First-principles data

Crystal & Symmetry & Theory & Remark & Result \\
\hline
Ni5Ga2C & Cmm2, No. 35 & r²SCAN & the magnetic order is undecided & maximum atomic magnetic moment μ_max 0.16 μ_B; saturation magnetic polarisation Js 0.02 T; magnitude of the spin polarisation P at the Fermi energy 4 %; ferromagnetic stabilization energy relative to the lowest competing magnetic order 0.0 meV per magnetic atom \\
Fe2NiPt2Al & P2/m & r²SCAN & - & maximum atomic magnetic moment μ_max 3.16 μ_B; saturation magnetic polarisation Js 1.02 T; magnitude of the spin polarisation P at the Fermi energy 27 %; ferromagnetic stabilization energy relative to the lowest competing magnetic order 18 meV per magnetic atom \\
Cr4Si2O9F2 & P321, No. 150 & r2SCAN+U+rVV10 & - & maximum atomic magnetic moment μ_max 2.40 μ_B; saturation magnetic polarisation Js 0.00 T; ferromagnetic stabilization energy relative to the lowest competing magnetic order -101 meV per magnetic atom \\
CaYNi4 & F-43m, No. 216 & r²SCAN & - & maximum atomic magnetic moment μ_max 0.11 μ_B; saturation magnetic polarisation Js 0.04 T; magnitude of the spin polarisation P at the Fermi energy 28 % \\
Mg3Co2 & P4132, No. 213 & r²SCAN & - & maximum atomic magnetic moment μ_max 1.76 μ_B; saturation magnetic polarisation Js 0.47 T; magnitude of the spin polarisation P at the Fermi energy 23 %; ferromagnetic stabilization energy relative to the lowest competing magnetic order 63.8 meV per magnetic atom \\
Ba7Ca8Cu(O2)16 & P1, No. 1 & PBE0 & the magnetic order is undecided & maximum atomic magnetic moment μ_max 0.62 μ_B; saturation magnetic polarisation Js 0.02 T \\
La4Gd12Al16O47 & Pm & r²SCAN & - & maximum atomic magnetic moment μ_max 6.88 μ_B; saturation magnetic polarisation Js 0.00 T; ferromagnetic stabilization energy relative to the lowest competing magnetic order -2 meV per magnetic atom \\
Cs5Th4Ir12Si8B4 & Cmmm, No. 65 & r2SCAN+rVV10 & the magnetic order is undecided & maximum atomic magnetic moment μ_max 0.11 μ_B; saturation magnetic polarisation Js 0.01 T; magnitude of the spin polarisation P at the Fermi energy 5 % \\
MoCoB4 & Pmma, No. 51 & r²SCAN & - & maximum atomic magnetic moment μ_max 0.59 μ_B; saturation magnetic polarisation Js 0.00 T; magnitude of the spin polarisation P at the Fermi energy 0.00 %; ferromagnetic stabilization energy relative to the lowest competing magnetic order -6 meV per magnetic atom \\
BaSc15C10 & Im-3m, No. 229 & r²SCAN & the magnetic order is undecided & maximum atomic magnetic moment μ_max 0.07 μ_B; saturation magnetic polarisation Js 0.03 T; magnitude of the spin polarisation P at the Fermi energy 79 % \\
Ca3Ni2GeSi3O15 & P-1, No. 2 & r²SCAN & - & maximum atomic magnetic moment μ_max 1.12 μ_B; saturation magnetic polarisation Js 0.00 T; ferromagnetic stabilization energy relative to the lowest competing magnetic order -14 meV per magnetic atom \\
Ba2Sr3V3O13 & P63/m, No. 176 & r2SCAN+U & - & maximum atomic magnetic moment μ_max 0.90 μ_B; saturation magnetic polarisation Js 0.00 T; ferromagnetic stabilization energy relative to the lowest competing magnetic order -4 meV per magnetic atom \\
Ba3Cu(PF6)8 & Amm2, No. 38 & HSE06+D3 & the magnetic order is undecided & maximum atomic magnetic moment μ_max 0.81 μ_B; saturation magnetic polarisation Js 0.01 T \\
ThCo2Sn & Fm-3m & r²SCAN & - & maximum atomic magnetic moment μ_max 1.36 μ_B; saturation magnetic polarisation Js 0.33 T; magnitude of the spin polarisation P at the Fermi energy 0.00 %; ferromagnetic stabilization energy relative to the lowest competing magnetic order 118 meV per magnetic atom \\
Nb2SiS6 & P-3m1, No. 164 & r2SCAN+rVV10 & - & maximum atomic magnetic moment μ_max 0.42 μ_B; saturation magnetic polarisation Js 0.00 T; ferromagnetic stabilization energy relative to the lowest competing magnetic order -14 meV per magnetic atom \\
CuMg15O16 & I4/mmm, No. 139 & r2SCAN+U & the magnetic order is undecided & maximum atomic magnetic moment μ_max 0.72 μ_B; saturation magnetic polarisation Js 0.04 T; ferromagnetic stabilization energy relative to the lowest competing magnetic order 0.0 meV per magnetic atom \\
Ta2Ru3 & I4/mmm, No. 139 & r²SCAN & the magnetic order is undecided & maximum atomic magnetic moment μ_max 0.26 μ_B; saturation magnetic polarisation Js 0.07 T; magnitude of the spin polarisation P at the Fermi energy 43 %; ferromagnetic stabilization energy relative to the lowest competing magnetic order 1 meV per magnetic atom \\
Mo3(P2O7)2 & P1, No. 1 & r2SCAN+U & - & maximum atomic magnetic moment μ_max 2.48 μ_B; saturation magnetic polarisation Js 0.00 T; ferromagnetic stabilization energy relative to the lowest competing magnetic order -2 meV per magnetic atom \\
copper nitrate & Pmc21, No. 26 & r2SCAN+U+rVV10 & - & maximum atomic magnetic moment μ_max 0.70 μ_B; saturation magnetic polarisation Js 0.00 T; ferromagnetic stabilization energy relative to the lowest competing magnetic order -15.6 meV per magnetic atom \\
KBa2Ta2VO9 & P-3m1 & r²SCAN & the magnetic order is undecided & maximum atomic magnetic moment μ_max 1.46 μ_B; saturation magnetic polarisation Js 0.00 T \\
Ta5WCrC5 & P4/nmm & r²SCAN & - & maximum atomic magnetic moment μ_max 2.08 μ_B; saturation magnetic polarisation Js 0.00 T; magnitude of the spin polarisation P at the Fermi energy 0.00 %; ferromagnetic stabilization energy relative to the lowest competing magnetic order -178 meV per magnetic atom \\
GaTi3O8 & P-1, No. 2 & r2SCAN+U & the magnetic order is undecided & maximum atomic magnetic moment μ_max 0.66 μ_B; saturation magnetic polarisation Js 0.08 T; ferromagnetic stabilization energy relative to the lowest competing magnetic order 0.0 meV per magnetic atom \\
La2CoHfO6 & P21/c, No. 14 & r2SCAN+U & - & maximum atomic magnetic moment μ_max 2.63 μ_B; saturation magnetic polarisation Js 0.00 T; ferromagnetic stabilization energy relative to the lowest competing magnetic order -2 meV per magnetic atom \\
CoOs3Si6 & P-4c2, No. 116 & r²SCAN & - & maximum atomic magnetic moment μ_max 0.48 μ_B; saturation magnetic polarisation Js 0.05 T; magnitude of the spin polarisation P at the Fermi energy 20 %; ferromagnetic stabilization energy relative to the lowest competing magnetic order 7 meV per magnetic atom \\